Computed values

[HSE06] Cr4TiTe8 (P-3m1): theoretical band gap = 0.0 eV
[HSE06] orthorhombic strontium lanthanum nitride SrLa4N5 (Immm): theoretical band gap = 0.0 eV
[HSE06] tetragonal rubidium cerium fluoride Rb3CeF8 (I4/mmm): theoretical band gap = 0.3 eV
[r2SCAN+U] orthorhombic lithium manganese fluoride LiMnF5 (Pmmn): theoretical band gap = 2.2 eV